| crystal | space group | case | functional | remark | result |
|---|---|---|---|---|---|
| rutile SnO2 | P42/mnm | Ta on Sn's site next to Zn on Sn's site, in its lowest form at each charge | HSEsol | not checked against measurements | relaxation volume in charge state 0 -0.1 Å^3 |
| 4H-SiC | P63mc, hexagonal | gallium-scandium pair (Ga_{Si}–Sc_{Si}), global-minimum configuration found for each charge state | HSEsol | the pair may not be bound; not checked against measurements | relaxation volume of the defect with charge -2, electron chemical potential at the VBM 14.1 Å^3; V_rel (q = -2, E_F = CBM) 13.4 Å^3; biaxial strain coefficient of the formation energy ((001) plane, tensile strain positive) in charge state -2, Fermi energy at the valence-band maximum -369 meV/%; minimum ∂E_form/∂ε over orientations, uniaxial tension along [100] with lateral relaxation, charge state -2, Fermi level at E_v -148 meV/%; upper limit over orientations of the formation energy vs. tensile strain slope, uniaxial stress along [100], charge -2, Fermi energy at the valence band edge -144 meV/% |
| Cu2O | Pn-3m, cubic | chlorine-magnesium pair (Cl_{O}–Mg_{Cu}), global-minimum configuration found for each charge state | HSE06 | not checked against measurements | relaxation volume of the defect with charge -1, electron chemical potential at the VBM -3.3 Å^3; V_rel (q = -1, E_F = CBM) -7.1 Å^3 |
| Ti5Si3 | P63/mcm, hexagonal | helium interstitial migration, highest saddle point along the three-dimensional migration path, He adjacent to 1 Ti and 2 Si | r²SCAN | rough, from a coarse k-mesh | defect relaxation volume 8.1 Å^3 |
| MgO | Fm-3m | Ga on Mg's site next to Sc on Mg's site, in its lowest form at each charge | HSE06 | not checked against measurements | relaxation volume of the defect with charge -1, electron chemical potential at the VBM 19.3 Å^3; V_rel (q = -1, E_F = CBM) 8.9 Å^3 |
| wurtzite AlN | P63mc, hexagonal | hafnium-lithium pair (Hf_{Al}–Li_{Al}), global-minimum configuration found for each charge state | r²SCAN | not checked against measurements | relaxation volume of the defect with charge -1, electron chemical potential at the VBM 9.6 Å^3; V_rel (q = -1, E_F = CBM) 2.8 Å^3; biaxial strain coefficient of the formation energy ((001) plane, tensile strain positive) in charge state -1, Fermi energy at the valence-band maximum -428 meV/%; minimum ∂E_form/∂ε over orientations, uniaxial tension along [100] with lateral relaxation, charge state -1, Fermi level at E_v -165 meV/%; upper limit over orientations of the formation energy vs. tensile strain slope, uniaxial stress along [100], charge -1, Fermi energy at the valence band edge -147 meV/% |
| TiSi2 | Fddd, orthorhombic | interstitial phosphorus, alternative low-energy site, P kicks out a host Si atom and occupies its site, coordinated by 5 Ti and 8 Si, 0.04 Å from the nearest ideal Si position, with host Si displaced off-lattice | r²SCAN | rough, from a coarse k-mesh | defect relaxation volume 16.2 Å^3 |
| baddeleyite-type HfO2 | - | tin-yttrium pair (Sn_{Hf}–Y_{Hf}), global-minimum configuration found for each charge state | r²SCAN | not checked against measurements | relaxation volume in charge state 0 9.1 Å^3 |